With PBEsol, we obtain for a supported Ru_2 cluster on bare m-HfO2(-111) (lowest form found, unreacted with the surface) (remark: the same calculation in r2SCAN+rVV10 missed its lab check; rests on an intact structure that is metastable against reacting with the surface) a binding energy per atom against isolated adatoms (positive if bound) of 0.82 eV and an energy to detach one atom as an isolated adatom of 1.64 eV.